{"compound": "gaseous Pt(CO)3", "system": "name: tricarbonylplatinum", "method": "G0W0@ωB97X-D3(BJ)//ωB97X-D3(BJ)", "remark": "not checked against measurements", "IE of occupied level 7, numbered from the top with degenerate levels merged [eV]": 19.3, "IE of occupied level 8, numbered from the top with degenerate levels merged [eV]": 19.6, "IE of occupied level 9, numbered from the top with degenerate levels merged [eV]": 35.3}
{"compound": "gaseous Ru(allyl)2", "system": "name: bis(allyl)ruthenium", "method": "G0W0@ωB97X-D3(BJ)//ωB97X-D3(BJ)", "remark": "not checked against measurements; a ground state's spin is unsure", "IE of occupied level 7, numbered from the top with degenerate levels merged [eV]": 11.3, "IE of occupied level 8, numbered from the top with degenerate levels merged [eV]": 13.0, "IE of occupied level 9, numbered from the top with degenerate levels merged [eV]": 13.4, "IE of occupied level 10, numbered from the top with degenerate levels merged [eV]": 14.4, "IE of occupied level 11, numbered from the top with degenerate levels merged [eV]": 15.8, "IE of occupied level 12, numbered from the top with degenerate levels merged [eV]": 16.3}
{"compound": "gaseous Fe(CO)4(PH3)", "system": "name: tetracarbonyl(phosphine)iron", "method": "G0W0@ωB97X-D3(BJ)//ωB97X-D3(BJ)", "remark": "not checked against measurements", "IE of occupied level 7, numbered from the top with degenerate levels merged [eV]": 15.3, "IE of occupied level 8, numbered from the top with degenerate levels merged [eV]": 15.7, "IE of occupied level 9, numbered from the top with degenerate levels merged [eV]": 15.7, "IE of occupied level 10, numbered from the top with degenerate levels merged [eV]": 16.0, "IE of occupied level 11, numbered from the top with degenerate levels merged [eV]": 16.5, "IE of occupied level 12, numbered from the top with degenerate levels merged [eV]": 18.5}
{"compound": "gaseous ZrCl(NMe2)2", "system": "name: chlorobis(dimethylamido)zirconium", "method": "G0W0@ωB97X-D3(BJ)//ωB97X-D3(BJ)", "remark": "not checked against measurements", "IE of occupied level 7, numbered from the top with degenerate levels merged [eV]": 11.8, "IE of occupied level 8, numbered from the top with degenerate levels merged [eV]": 11.9, "IE of occupied level 9, numbered from the top with degenerate levels merged [eV]": 13.2, "IE of occupied level 10, numbered from the top with degenerate levels merged [eV]": 13.5, "IE of occupied level 11, numbered from the top with degenerate levels merged [eV]": 14.1, "IE of occupied level 12, numbered from the top with degenerate levels merged [eV]": 15.3}
{"compound": "gaseous IrCp(py)", "system": "name: (cyclopentadienyl)(pyridine)iridium", "method": "G0W0@ωB97X-D3(BJ)//ωB97X-D3(BJ)", "remark": "not checked against measurements", "IE of occupied level 7, numbered from the top with degenerate levels merged [eV]": 11.0, "IE of occupied level 8, numbered from the top with degenerate levels merged [eV]": 12.1, "IE of occupied level 9, numbered from the top with degenerate levels merged [eV]": 13.3, "IE of occupied level 10, numbered from the top with degenerate levels merged [eV]": 13.8, "IE of occupied level 11, numbered from the top with degenerate levels merged [eV]": 14.3, "IE of occupied level 12, numbered from the top with degenerate levels merged [eV]": 14.4}
{"compound": "gaseous Hf(OMe)3", "system": "name: trimethoxohafnium", "method": "G0W0@ωB97X-D3(BJ)//ωB97X-D3(BJ)", "remark": "not checked against measurements", "IE of occupied level 7, numbered from the top with degenerate levels merged [eV]": 15.8, "IE of occupied level 8, numbered from the top with degenerate levels merged [eV]": 21.8, "IE of occupied level 9, numbered from the top with degenerate levels merged [eV]": 30.0, "IE of occupied level 10, numbered from the top with degenerate levels merged [eV]": 39.4}
{"compound": "gaseous SiF(OH)2", "system": "name: fluorodihydroxosilicon", "method": "G0W0@ωB97X-D3(BJ)//ωB97X-D3(BJ)", "remark": "not checked against measurements", "IE of occupied level 7, numbered from the top with degenerate levels merged [eV]": 16.2, "IE of occupied level 8, numbered from the top with degenerate levels merged [eV]": 17.6, "IE of occupied level 9, numbered from the top with degenerate levels merged [eV]": 18.6, "IE of occupied level 10, numbered from the top with degenerate levels merged [eV]": 20.0, "IE of occupied level 11, numbered from the top with degenerate levels merged [eV]": 32.0, "IE of occupied level 12, numbered from the top with degenerate levels merged [eV]": 32.5}
{"compound": "gaseous MoCpBr", "system": "name: bromo(cyclopentadienyl)molybdenum", "method": "G0W0@ωB97X-D3(BJ)//ωB97X-D3(BJ)", "remark": "not checked against measurements", "IE of occupied level 7, numbered from the top with degenerate levels merged [eV]": 10.7, "IE of occupied level 8, numbered from the top with degenerate levels merged [eV]": 11.0, "IE of occupied level 9, numbered from the top with degenerate levels merged [eV]": 11.3, "IE of occupied level 10, numbered from the top with degenerate levels merged [eV]": 13.8, "IE of occupied level 11, numbered from the top with degenerate levels merged [eV]": 13.8, "IE of occupied level 12, numbered from the top with degenerate levels merged [eV]": 14.6}
{"compound": "gaseous GeCl2(NEtMe)", "system": "name: dichloro(ethylmethylamido)germanium", "method": "G0W0@ωB97X-D3(BJ)//ωB97X-D3(BJ)", "remark": "not checked against measurements", "IE of occupied level 7, numbered from the top with degenerate levels merged [eV]": 12.2, "IE of occupied level 8, numbered from the top with degenerate levels merged [eV]": 12.5, "IE of occupied level 9, numbered from the top with degenerate levels merged [eV]": 12.6, "IE of occupied level 10, numbered from the top with degenerate levels merged [eV]": 13.0, "IE of occupied level 11, numbered from the top with degenerate levels merged [eV]": 13.1, "IE of occupied level 12, numbered from the top with degenerate levels merged [eV]": 13.4}
{"compound": "gaseous RuMeCl2", "system": "name: dichloro(methyl)ruthenium", "method": "G0W0@ωB97X-D3(BJ)//ωB97X-D3(BJ)", "remark": "not checked against measurements", "IE of occupied level 7, numbered from the top with degenerate levels merged [eV]": 11.7, "IE of occupied level 8, numbered from the top with degenerate levels merged [eV]": 12.0, "IE of occupied level 9, numbered from the top with degenerate levels merged [eV]": 12.0, "IE of occupied level 10, numbered from the top with degenerate levels merged [eV]": 12.2, "IE of occupied level 11, numbered from the top with degenerate levels merged [eV]": 12.6, "IE of occupied level 12, numbered from the top with degenerate levels merged [eV]": 13.3}
{"compound": "gaseous Ta(NMe2)", "system": "name: (dimethylamido)tantalum", "method": "G0W0@ωB97X-D3(BJ)//ωB97X-D3(BJ)", "remark": "not checked against measurements", "IE of occupied level 7, numbered from the top with degenerate levels merged [eV]": 13.4, "IE of occupied level 8, numbered from the top with degenerate levels merged [eV]": 14.2, "IE of occupied level 9, numbered from the top with degenerate levels merged [eV]": 15.4, "IE of occupied level 10, numbered from the top with degenerate levels merged [eV]": 15.8, "IE of occupied level 11, numbered from the top with degenerate levels merged [eV]": 16.1, "IE of occupied level 12, numbered from the top with degenerate levels merged [eV]": 20.2}